Calculated properties

Task: estimate the DFT-r2SCAN result for Li3CeBi2S6 (space group C2/m).
Answer: calculated smallest direct gap 0.91 eV

Q: What does r²SCAN shifted to the HSE06 gap give for CsCuAlF6 (space group Pnma, no. 62)?
A: The n (E ∥ a, λ = 589 nm) is 1.49, the index of refraction along b at a wavelength of 589 nm is 1.44 and the index of refraction along c at a wavelength of 589 nm is 1.45.

Q: What does DFT-HSE06 give for Cs2Mg3NpF12 (space group R-3m, no. 166)?
A: The calculated E_gap is 4.18 eV.

Q: What does DFT-r2SCAN give for Ca5AgGa4 (space group P4/mmm, no. 123)?
A: The modulus of rigidity is 27.4 GPa, the Young's modulus of elasticity is 67.5 GPa, the Poisson ratio is 0.23, the volumetric mass density is 3.99 g cm⁻³, the bulk modulus (K) is 42.0 GPa and the Ranganathan–Ostoja-Starzewski anisotropy index is 1.1.

Task: estimate the r²SCAN+U shifted to the HSE06 gap result for KNaUBr6 (space group P-31c).
Answer: long-wavelength refractive index 1.71, ε_inf 2.93, refractive index at 589 nm 1.75, long-wavelength birefringence 0.007, birefringence Δn at 589 nm 0.009 and Abbe number Vd 26

Task: estimate the DFT-r2SCAN result for Nb4GeB2As (space group P-6m2, no. 187).
Answer: mean Bader effective charge QB of Nb 1.27 e, mean Bader effective charge QB of Ge -0.85 e, mean Bader effective charge QB of B -1.59 e and mean Bader effective charge QB of As -1.07 e

Q: What does r²SCAN+U give for LiSrLa3MnO8 (space group Amm2, no. 38)?
A: The electron effective mass along the c axis is 3.5 m0, the me*[010] is 7.3 m0 and the effective electron mass in the a direction is 8.2 m0.

Q: What does DFT-r2SCAN give for HfTa2Fe3 (space group P4/mmm, no. 123)?
A: The CIE 1976 lightness is 78, the CIELAB red-green coordinate a* is 0.00, the CIELAB b* (+ yellow, − blue) is 0.00 and the chroma C* is 0.00.

Task: estimate the DFT-r2SCAN result for Cu6Zn5Si (space group Cmmm).
Answer: CIE 1976 lightness 80, CIELAB red-green coordinate a* 2, CIELAB b* (+ yellow, − blue) -1 and chroma C* 3

Task: estimate the r²SCAN+U result for CsSr2Cr2F11 (space group I4/mmm).
Answer: ∂Eg/∂p -4.8 meV/GPa, calculated band gap volume deformation potential 0.22 eV, calculated dE_g^dir/d ln V -0.57 eV, logarithmic derivative of the magnetic moment with respect to volume 0.04 and bulk modulus (K) 45.9 GPa

Task: estimate the DFT-r2SCAN result for SrNi2In3 (space group Cmcm, no. 63).
Answer: ΔHf -0.31 eV per atom

Q: What does DFT-r2SCAN give for Ag5Au2Ga2 (space group C2/m)?
A: The (ρλ)_max (worst transport axis) is 15.3 ×10⁻¹⁶ Ω m².

Task: estimate the DFT-r2SCAN result for BaMnPoO6 (space group P312, no. 149).
Answer: EFG tensor eigenvalue Vzz for Ba -12.5 ×10²¹ V/m², electric field gradient asymmetry η at the barium nucleus 0.00, abs(CQ) for Ba 71.2 MHz, frequency of the uppermost Ba NQR line 35.6 MHz, EFG tensor eigenvalue Vzz for Mn 0.50 ×10²¹ V/m² and electric field gradient asymmetry η at the manganese nucleus 0.13

Q: What does DFT-r2SCAN give for Zr4Ru2Rh (space group R-3m)?
A: The λ at the reflectance dip is 530 nm and the reflectance at the local minimum of the reflection spectrum is 46 %.

Task: estimate the DFT-r2SCAN result for Mn7P4 (space group P-6m2, no. 187).
Answer: cell volume per atom 12.6 A^3/atom

Q: What does r²SCAN+rVV10 give for Mg(HSO4)2·H2O (space group P21/c)?
A: The EFG tensor eigenvalue Vzz for Mg is -0.183 ×10²¹ V/m², the electric field gradient asymmetry η at the magnesium nucleus is 0.44, the abs(CQ) for Mg is 0.881 MHz and the frequency of the uppermost Mg NQR line is 0.255 MHz.

Task: estimate the r²SCAN+rVV10 result for CH7ClCuN2O6 (space group Pnma, no. 62).
Answer: electron DOS effective mass 13 m0, effective density of states at the conduction band edge at 300 K 1.1e+21 cm⁻³, energy separation to the next conduction band of the same spin 0.00 eV, hole mass 9.4 m0, effective hole mass for density of states calculations 10 m0 and valence band effective density of states Nv at 300 K 8.1e+20 cm⁻³

Task: estimate the DFT-r2SCAN result for Ca3Cu3Zn (space group Cmcm).
Answer: bare conduction-electron plasma energy Ep 3.64 eV, lowest of the three principal unscreened plasma energies 2.36 eV, lowest plasmon excitation energy 10.92 eV, plasmonic FOM (−Re ε/Im ε) at 633 nm 1.5, absorptance averaged over the solar spectrum in the opaque limit 26 % and daylight transmission at 10 nm thickness 44 %

Q: What does DFT-r2SCAN give for TaCr4Al (space group F-43m, no. 216)?
A: The imaginary part of the interband dielectric function at 0.5 eV is 22, the imaginary part of the interband dielectric function at 0.75 eV is 50, the imaginary part of the interband dielectric function at 1 eV is 50, the imaginary part of the interband dielectric function at 1.25 eV is 55, the imaginary part of the interband dielectric function at 1.5 eV is 64 and the imaginary part of the interband dielectric function at 2 eV is 34.

Task: estimate the DFT-r2SCAN result for Nb12CuAl3 (space group Pmmm, no. 47).
Answer: average Bader volume of Nb 17.8 Å^3, average Bader volume of Cu 16.2 Å^3 and average Bader volume of Al 15.3 Å^3

Q: What does r²SCAN+rVV10 shifted to the HSE06 gap give for TeAt3 (space group C2/m, no. 12)?
A: The calculated optical absorption onset relative to Eg is 0.30 eV, the absorption threshold for vertical transitions at α = 10 μm⁻¹ is 2.03 eV and the ideal solar cell efficiency for a 0.5 μm thick absorber with direct absorption only is 21.7 %.

Task: estimate the DFT-r2SCAN result for BaPt3Ga2 (space group P6/mmm, no. 191).
Answer: incompressibility 130 GPa

Q: What does DFT-r2SCAN give for DyPdSb (space group P63mc, no. 186)?
A: The Fermi-level DOS projected onto Dy 5d orbitals (per eV per Dy atom) is 0.13, the Fermi-level DOS projected onto Pd 4d orbitals (per eV per Pd atom) is 0.033, the Fermi-level DOS projected onto Sb 5s orbitals (per eV per Sb atom) is 0.003 and the Fermi-level DOS projected onto Sb 5p orbitals (per eV per Sb atom) is 0.055.

Task: estimate the DFT-r2SCAN result for La3RuPd2 (space group Cmmm, no. 65).
Answer: bare conduction-electron plasma energy Ep 3.50 eV, lowest of the three principal unscreened plasma energies 3.25 eV, lowest plasmon excitation energy 10.87 eV, plasmonic FOM (−Re ε/Im ε) at 633 nm 0.04, absorptance averaged over the solar spectrum in the opaque limit 42 % and daylight transmission at 10 nm thickness 23 %